{"formula": "Sc₂GaAlN₄", "sg": "I4̄, #82", "case": "neutral N self-interstitial, simulation box of 32 atoms", "xc": "HISS", "theoretical ε(lowest unoccupied) − ε(highest occupied) [eV]": 2.297, "net μ_spin per cell [Bohr magnetons]": 1, "maximum site-projected spin moment [Bohr magnetons]": 0.194}
{"formula": "Pb₃O₄", "sg": "Pbam, #55", "case": "P-on-Pb substitution (site 1 of 2), 1 out of 12", "xc": "SCAN+rVV10", "theoretical ε(lowest unoccupied) − ε(highest occupied) [eV]": 0.000}
{"formula": "In₃NP₂", "sg": "P3m1, #156", "case": "(0001) biaxial strain ε = +0.8% (a {111} plane of the underlying cubic structure)", "xc": "DFT-LDA", "theoretical ε(lowest unoccupied) − ε(highest occupied) [eV]": 0.000}
{"formula": "Ga₄NPAs₂", "sg": "Amm2, #38", "case": "Te-on-As substitution, 1 out of 8", "xc": "HSE06 hybrid DFT", "theoretical ε(lowest unoccupied) − ε(highest occupied) [eV]": 0.000}
{"formula": "B1 InN", "case": "Bi-on-In substitution, 1 out of 16", "xc": "r2SCAN meta-GGA", "theoretical ε(lowest unoccupied) − ε(highest occupied) [eV]": 0.000}
{"formula": "In₂PBi", "sg": "I4̄2d, #122", "xc": "sX-LDA", "remark": "doubtful: the k-points may have missed a band edge, or a crossing of bands", "theoretical ε(lowest unoccupied) − ε(highest occupied) [eV]": 0.060}
{"formula": "Sr₂CoTeO₆", "sg": "P2₁/c, #14", "case": "Fe-on-Co substitution, 1 out of 4", "xc": "HISS", "theoretical ε(lowest unoccupied) − ε(highest occupied) [eV]": 2.802, "net μ_spin per cell [Bohr magnetons]": 13, "maximum site-projected spin moment [Bohr magnetons]": 3.585}
{"formula": "CdHg2STe2", "sg": "Imm2", "case": "Au substituting for Hg (next to 4 Te), 1 in 10", "xc": "optB88-vdW", "theoretical ε(lowest unoccupied) − ε(highest occupied) [eV]": 0.000}
{"formula": "HfZr₃S₆Se₂", "sg": "P2/m, #10", "case": "Te-on-Se substitution, Te doping level: 25%", "xc": "GAM", "theoretical ε(lowest unoccupied) − ε(highest occupied) [eV]": 0.185}
{"formula": "delta-GaSe", "case": "Pb-on-Ga substitution (site 2 of 4), 1 out of 24", "xc": "SCAN+rVV10", "theoretical ε(lowest unoccupied) − ε(highest occupied) [eV]": 0.000}
{"formula": "TiSn₄S₂Se₈", "sg": "P3m1, #156", "case": "P-on-S substitution (site 2 of 2), 1 out of 6", "xc": "r2SCAN meta-GGA", "theoretical ε(lowest unoccupied) − ε(highest occupied) [eV]": 0.000}
{"formula": "Mg₂SiO₄", "sg": "Cmc2₁, #36", "case": "Ir-on-Mg substitution (4-fold site), 1 out of 12", "xc": "rev-vdW-DF2", "theoretical ε(lowest unoccupied) − ε(highest occupied) [eV]": 1.011}
{"formula": "Sr₂As", "sg": "I4/mmm, #139", "case": "P-on-As substitution, 1 out of 10", "xc": "MS1", "theoretical ε(lowest unoccupied) − ε(highest occupied) [eV]": 0.000}
{"formula": "In₇GaSe₈", "sg": "P3m1, #156", "case": "neutral In monovacancy (site 7 of 7), simulation box of 48 atoms", "xc": "DFT-LDA", "theoretical ε(lowest unoccupied) − ε(highest occupied) [eV]": 0.000}
{"formula": "In₃P₂As", "sg": "Pm, #6", "case": "Sb-on-P substitution (site 3 of 4), Sb doping level: 25%", "xc": "PBEsol+D3(BJ)", "theoretical ε(lowest unoccupied) − ε(highest occupied) [eV]": 0.000}
{"formula": "Pb₂Sn₃HgS₆", "sg": "P1, #1", "xc": "DFT (PBEsol)", "theoretical ε(lowest unoccupied) − ε(highest occupied) [eV]": 0.179, "theoretical maximum gap around the Fermi energy [eV]": 0.212}